compound & functional & remark & result \\
\hline
rhombohedral GeSb$_2$Te$_4$ (0001) deposited on tetragonal GeO$_2$ (100) & r²SCAN+rVV10 & - & ideal work of separation (W$_{sep}$) 0.249 J m⁻²; shortest distance across the interface 3.15 Å; dipole potential step across the interface -0.872 eV \\
cubic GaP (110) deposited on cubic Ge (110), lattice match 3 & r²SCAN+rVV10 & - & ideal work of separation (W$_{sep}$) 1.68 J m⁻²; shortest distance across the interface 2.39 Å; dipole potential step across the interface 0.194 eV \\
rhombohedral HgIn (01$\bar{1}$2) deposited on rock-salt TbN (100) & r²SCAN+rVV10 & this method failed a lab check: work of separation & ideal work of separation (W$_{sep}$) 0.952 J m⁻² \\
P21/c La2SiO5(010) on Fdd2 PtF4(100), fit 3 & r²SCAN+rVV10 & - & ideal work of separation (W$_{sep}$) 1.45 J m⁻²; shortest distance across the interface 1.96 Å; dipole potential step across the interface -4.36 eV \\
I41md NbP(101) on P-4m2 InGaAs2(100) [zincblende (110)] & r²SCAN+rVV10 & this method failed a lab check: work of separation & ideal work of separation (W$_{sep}$) 1.72 J m⁻² \\
Fm-3m BaSe(100) on I-42d MgGeP2(110) & r²SCAN+rVV10 & - & ideal work of separation (W$_{sep}$) 0.476 J m⁻²; shortest distance across the interface 2.61 Å; dipole potential step across the interface -1.36 eV \\
monoclinic MgV$_2$O$_6$ (001) deposited on tetragonal SnO$_2$ (110), lattice match 2 & r²SCAN+rVV10 & - & ideal work of separation (W$_{sep}$) 0.772 J m⁻²; shortest distance across the interface 1.94 Å; dipole potential step across the interface -0.721 eV \\
I4/mmm In(110) on P-62m Pt2Ge(10-11) & r²SCAN+rVV10 & - & ideal work of separation (W$_{sep}$) 2.54 J m⁻²; shortest distance across the interface 2.67 Å; contact potential V$_c$ -1.00 eV \\
bcc Mo (100) deposited on tetragonal Zr$_3$GeO$_8$ (001) & r²SCAN+rVV10 & this method failed a lab check: work of separation & ideal work of separation (W$_{sep}$) 2.37 J m⁻² \\
fcc Pd (111) deposited on cubic Rb$_2$TeCl$_6$ (111) & r²SCAN+rVV10 & this method failed a lab check: work of separation & ideal work of separation (W$_{sep}$) 0.621 J m⁻² \\
orthorhombic MoO$_3$ (100) deposited on orthorhombic BaZnOS (010) & r²SCAN+rVV10 & - & ideal work of separation (W$_{sep}$) 0.414 J m⁻²; shortest distance across the interface 2.83 Å; dipole potential step across the interface 0.550 eV \\
cubic ScN (100) deposited on cubic SnF$_3$ (100) & r²SCAN+rVV10 & - & ideal work of separation (W$_{sep}$) 1.45 J m⁻²; shortest distance across the interface 2.07 Å; dipole potential step across the interface -1.98 eV \\
orthorhombic CaNb$_2$O$_4$ (010) deposited on orthorhombic SrCO$_3$ (001) & r²SCAN+rVV10 & - & ideal work of separation (W$_{sep}$) 1.91 J m⁻²; shortest distance across the interface 2.32 Å; dipole potential step across the interface 1.06 eV \\
orthorhombic Sr$_2$Ta$_2$O$_7$ (010) deposited on tetragonal SrTiN$_2$ (001) & r²SCAN+rVV10 & - & ideal work of separation (W$_{sep}$) 1.08 J m⁻²; shortest distance across the interface 2.44 Å; dipole potential step across the interface 0.586 eV \\
tetragonal BaTiO$_3$ (110) deposited on cubic InSb (110) & r²SCAN+rVV10 & - & ideal work of separation (W$_{sep}$) 0.598 J m⁻²; shortest distance across the interface 2.14 Å; dipole potential step across the interface -0.633 eV \\
MAX-phase Zr$_2$InN (0001) deposited on hexagonal WC (11$\bar{2}$0) & r²SCAN+rVV10 & - & ideal work of separation (W$_{sep}$) 4.95 J m⁻²; shortest distance across the interface 2.19 Å; contact potential V$_c$ -0.210 eV \\
rock-salt KH (110) deposited on monoclinic Sb$_2$AsS$_2$ (20$\bar{1}$) & r²SCAN+rVV10 & - & ideal work of separation (W$_{sep}$) 0.659 J m⁻²; shortest distance across the interface 1.92 Å; dipole potential step across the interface -2.19 eV \\
tetragonal Ni$_3$P (100) deposited on tetragonal Cu$_2$HgSiTe$_4$ (001) & r²SCAN+rVV10 & this method failed a lab check: work of separation & ideal work of separation (W$_{sep}$) 1.56 J m⁻² \\
Fm-3m SnTe(100) on Pnna GeAsSe(001) & r²SCAN+rVV10 & - & ideal work of separation (W$_{sep}$) 0.295 J m⁻²; shortest distance across the interface 3.48 Å; dipole potential step across the interface -0.0354 eV \\
Pm-3m SrTl(110) on P21/c HfO2(10-1) & r²SCAN+rVV10 & this method failed a lab check: work of separation & ideal work of separation (W$_{sep}$) 1.16 J m⁻² \\
I-42m Zr3GeO8(001) on P21/c TaON(100) & r²SCAN+rVV10 & - & ideal work of separation (W$_{sep}$) 3.03 J m⁻²; shortest distance across the interface 2.02 Å; dipole potential step across the interface -0.688 eV \\
P-3m1 Co2AlSi2(01-11) on P-3m1 PtSe2(0001) & r²SCAN+rVV10 & - & ideal work of separation (W$_{sep}$) 0.798 J m⁻²; shortest distance across the interface 2.34 Å; contact potential V$_c$ -0.280 eV \\
F-43m BN(110) on P-3m1 SnS2(0001) & r²SCAN+rVV10 & - & ideal work of separation (W$_{sep}$) 0.280 J m⁻²; shortest distance across the interface 3.29 Å; dipole potential step across the interface -0.0366 eV \\
cubic CdS (110) deposited on cubic GaSb (110) & r²SCAN+rVV10 & - & ideal work of separation (W$_{sep}$) 1.19 J m⁻²; shortest distance across the interface 2.36 Å; dipole potential step across the interface 0.197 eV \\